DFT results

amorphous HfO2 with one added W atom, defect charge +6, energetically preferred site of each cell, arithmetic mean over cells by DFT-r2SCAN (remark: this method missed its lab check; a learned potential made the glass) → shortest W–X distance (X = any atom) 1.80 Å
Si (No. 227), W_Si at the perfect screw dislocation, Burgers vector 1/2⟨110⟩, line along ⟨110⟩, core structure: glide set, reconstructed with a double period, one defect per 15.4 Å of line by DFT-r2SCAN → shortest interatomic distance from W in the bulk crystal (charge state 0) 2.44 Å, q_Löwdin(W), bulk, defect charge 0 0.45 e, Hirshfeld-projected atomic moment of tungsten in the bulk for defect charge 0 1.46 μB, ΔV_rel (bulk, q = 0) 6.2 Å^3